NbC in Fm-3m, Sn migration by the vacancy mechanism, on C's site, paired with a vacancy of C by r2SCAN meta-GGA (remark: not checked against measurements) -> solute–vacancy binding energy (positive = attractive) -0.04 eV
trigonal diniobium nitride (Nb$_2$N) in P$\bar{3}$1m, #162, vacancy-assisted lithium migration, occupying the Nb lattice site, associated with a missing Nb atom by PBEsol on r²SCAN geometries (remark: not checked against measurements) -> solute–vacancy binding energy (positive = attractive) 0.32 eV
OsAl in Pm-3m, Ta migration by the vacancy mechanism, starting from Ta on Os's site and a vacancy of Os, whose lowest pair has Ta moved to Al's site by RPBE on r²SCAN geometries (remark: not checked against measurements; the host rearranges differently round the pair and the lone vacancy) -> solute–vacancy binding energy (positive = attractive) 0.89 eV
trigonal ditungsten carbide (W$_2$C) in P$\bar{3}$1m, #162, vacancy-assisted chromium migration, occupying the W lattice site, associated with a missing W atom by r2SCAN meta-GGA (remark: not checked against measurements) -> solute–vacancy binding energy (positive = attractive) 0.08 eV
orthorhombic titanium disilicide (TiSi$_2$) in Fddd, #70, vacancy-assisted iridium migration, starting from Ir_Si + V_Si, lowest-energy pair with Ir moved to the Ti site, axes a < b < c by RPBE on r²SCAN geometries (remark: not checked against measurements; the host rearranges differently round the pair and the lone vacancy) -> solute–vacancy binding energy (positive = attractive) 1.14 eV
trigonal Ni$_2$Al$_3$ in P$\bar{3}$m1, #164, vacancy-assisted antimony migration, starting from Sb_Ni + V_Ni, lowest-energy pair with Sb moved to the Al site by r2SCAN meta-GGA (remark: not checked against measurements; may not be converged with the cell's size; the host rearranges differently round the pair and the lone vacancy) -> solute–vacancy binding energy (positive = attractive) 1.52 eV
hexagonal hafnium diboride (HfB$_2$) in P6/mmm, #191, vacancy-assisted yttrium migration, occupying the Hf lattice site, associated with a missing Hf atom by r2SCAN meta-GGA (remark: not checked against measurements; may not be converged with the cell's size) -> solute–vacancy binding energy (positive = attractive) -0.18 eV
cubic tantalum carbide (TaC) in Fm$\bar{3}$m, #225, vacancy-assisted tin migration, occupying the Ta lattice site, associated with a missing Ta atom by optB86b-vdW on r²SCAN geometries (remark: not checked against measurements) -> solute–vacancy binding energy (positive = attractive) 0.11 eV
tetragonal dititanium nitride (Ti$_2$N) in P4$_2$/mnm, #136, vacancy-assisted potassium migration, occupying the Ti lattice site, associated with a missing Ti atom by r2SCAN meta-GGA (remark: not checked against measurements; the host rearranges differently round the pair and the lone vacancy) -> solute–vacancy binding energy (positive = attractive) 1.43 eV
TiSi in Pnma, Ca migration by the vacancy mechanism, on Si's site, paired with a vacancy of Si, axes b < c < a by PBEsol on r²SCAN geometries (remark: not checked against measurements; the host rearranges differently round the pair and the lone vacancy; in the lowest pair an atom of Ti has filled the Si vacancy and left its own site empty) -> solute–vacancy binding energy (positive = attractive) 1.71 eV
NbN in P-6m2, Be migration by the vacancy mechanism, on Nb's site, paired with a vacancy of Nb by optB86b-vdW on r²SCAN geometries (remark: not checked against measurements) -> solute–vacancy binding energy (positive = attractive) 1.31 eV
cubic hafnium carbide (HfC) in Fm$\bar{3}$m, #225, vacancy-assisted zinc migration, occupying the Hf lattice site, associated with a missing Hf atom by optB86b-vdW on r²SCAN geometries (remark: not checked against measurements) -> solute–vacancy binding energy (positive = attractive) 2.61 eV